Simulation summary

When neutral Hf on the Pt site (site 3 of 4) in Hf2Pt9Bi in P4/mmm (24-atom simulation cell, with respect to the elemental phases) is calculated with OFR2 (remark: doubtful: it includes the strain energy of another functional's geometry), the E_form is 0.50 eV.
When a neutral missing Pd atom (next to 4 Al and 8 Pd) in MoPd6Al in P4/mmm (32-atom simulation cell) is calculated with r²SCAN, the density of states within about 0.4 eV of the Fermi energy is 0.555 states/eV per atom, the spin polarization P close to the Fermi level is 37.39 %, the net spin magnetisation per cell is 4.895 μ_B and the highest spin moment of any atom is 1.038 μ_B.
We ran optPBE-vdW on Hf3Te in I-4 and found that its calculated energy gap is 0.00 eV.
We ran rev-vdW-DF2 on Hf2STe3 in P-3m1 and found that its G_H is 19.37 GPa, its Hill Young's modulus E_H is 46.73 GPa, its second-order elastic constant C11 is 85.53 GPa, its second-order elastic constant C12 is 16.73 GPa, its second-order elastic constant C13 is 8.35 GPa and its second-order elastic constant C33 is 30.92 GPa.
We ran GGA-PBEsol on the (100) UAsS surface in P4/nmm (7.6 Å thick film) and found that its electron work function is 4.01 eV.
When the (100) surface of Zr2AuAl2 in P4/mbm (19.7 Å film) is calculated with r²SCAN, the average nearest-neighbor distance is 2.675 angstrom, the height difference between the highest and lowest nuclei in the film is 18.70 angstrom and the minimum interatomic distance is 2.522 angstrom.
When a neutral missing Sn atom (site 3 of 6) in Sn6Ge3Si in Cm (30-atom simulation cell) is calculated with BLYP, the density of states within about 0.4 eV of the Fermi energy is 0.271 states/eV per atom.
When In substituting for Pb (next to 1 Se and 5 Te) in Pb4SeTe3 in P-1 (1 in 16) is calculated with r²SCAN, the substitution energy E_sub is 0.57 eV.